First-principles data

Q: What does PBEsol give for KSbF6 (space group R-3)?
A: The G_H is 6.47 GPa, the Hill-averaged Young's modulus is 16.75 GPa, the elastic constant C11 is 24.25 GPa, the elastic constant C12 is 11.48 GPa and the elastic constant C13 is 6.73 GPa.

Task: estimate the MACE-MPA-0 (machine-learned potential) result for V2Nb2Ti3 (space group C2/m, #12).
Answer: G_H 18.84 GPa, Hill-averaged Young's modulus 53.65 GPa, Hill-averaged Poisson ratio 0.424, aggregate compressional wave velocity V_P 4.767 km s⁻¹, speed of sound (shear waves, polycrystal) 1.736 km s⁻¹ and Debye temperature (elastic) 231.2 K

Task: estimate the MACE-MPA-0 (machine-learned potential) result for SnRh4Y2Mg2Si3 (space group C2/m, #12) (ordered P-1 structure with 46% unlike-atom pairs).
Answer: G_H 53.94 GPa, Hill-averaged Young's modulus 137.7 GPa, highest zone-center phonon frequency of the computed cell 357.5 cm⁻¹, ΔE vs. Cm order -6.552 meV/atom, Hill-averaged Poisson ratio 0.276 and aggregate compressional wave velocity V_P 5.162 km s⁻¹

Task: estimate the PET-OMAD-S (machine-learned potential) result for Sn6GeSi3 (space group R3m, #160).
Answer: G_H 19.05 GPa, Hill-averaged Young's modulus 50.78 GPa, elastic constant C11 79.28 GPa, elastic constant C12 35.07 GPa, elastic constant C13 33.08 GPa and elastic constant C33 95.79 GPa

Q: What does PET-OMat-S (machine-learned potential) give for Ag3CoTi4 (space group P4/mmm, #123)?
A: The G_H is 30.54 GPa, the Hill-averaged Young's modulus is 83.97 GPa, the elastic constant C11 is 138.8 GPa, the elastic constant C12 is 91.70 GPa, the elastic constant C13 is 98.10 GPa and the elastic constant C33 is 155.9 GPa.

Task: estimate the PET-OMat-S (machine-learned potential) result for Pd5Co (space group R32, #155).
Answer: G_H 44.64 GPa, Hill-averaged Young's modulus 122.2 GPa, elastic constant C11 225.5 GPa, elastic constant C12 139.0 GPa, elastic constant C13 104.9 GPa and elastic constant C33 254.2 GPa

Q: What does PET-OMat-S (machine-learned potential) give for Co12Mo2WNb (space group P-6m2, #187)?
A: The G_H is 123.9 GPa, the Hill-averaged Young's modulus is 315.1 GPa, the elastic constant C11 is 410.9 GPa, the elastic constant C12 is 165.3 GPa, the elastic constant C13 is 120.8 GPa and the elastic constant C33 is 434.5 GPa.

Q: What does PET-MAD-S 1.6+D3(BJ) (machine-learned potential) give for Sn4Se5S3 (space group Pm, #6)?
A: The G_H is 19.89 GPa, the Hill-averaged Young's modulus is 50.42 GPa and the Hill-averaged Poisson ratio is 0.267.